Q: What does r2SCAN+rVV10 give for TaSeS [Pnma]?
A: The energy of formation is -1.08 eV/atom.

Q: What does r2SCAN+U+rVV10 give for TaCu2O4 [P-1]?
A: The bulk modulus is 131 GPa.

Task: estimate the r²SCAN result for NbMoC [P3m1].
Answer: calculated band gap 0.00 eV

Task: estimate the r2SCAN+rVV10 result for Al3Li2NaSb2Te2Br2 [Pmc21].
Answer: bulk modulus 31 GPa

Task: estimate the PBEsol result for the (011) surface of Ti2GaAl4Ge [Cmmm].
Answer: work function 4.24 eV

Q: What does PET-MAD corrected by r2SCAN+rVV10, by classical dynamics give for WTaNa5Se8 [P-4] (element: Na, temperature: 600, vacancies: 2)?
A: The log10 of Na's tracer diffusion coefficient (or its upper limit) at 600 K with 2% of its sites empty, in dynamics under a potential corrected by DFT is -4.90 cm²/s, the log ionic conductivity of Na (or its upper limit) at 600 K with 2% of its sites empty is 0.11 log₁₀ of S/cm and the activation energy of Na's diffusion with 2% of its sites empty, in dynamics under a potential corrected by DFT is 0.14 eV.

Q: What does r²SCAN give for L21 GaTiFe2?
A: The net moment is 0.93 μB/atom.

Q: What does r²SCAN give for CuBaGe [P63/mmc]?
A: The bulk modulus is 51 GPa.

Q: What does r²SCAN give for Nb2Ti2In2N3 [R-3m]?
A: The energy of formation is -1.17 eV/atom.

Task: estimate the r2SCAN+rVV10 result for La3CS2 [I4/mmm].
Answer: bulk modulus 85 GPa

Task: estimate the G₀W₀@r2SCAN, before the exciton result for RbGa3F8 [P4/nmm].
Answer: calculated band gap by G0W0, before the exciton 6.77 eV

Q: What does r²SCAN give for the (101) facet of WCo2N3 [Imm2]?
A: The surface energy is 1.30 J/m2.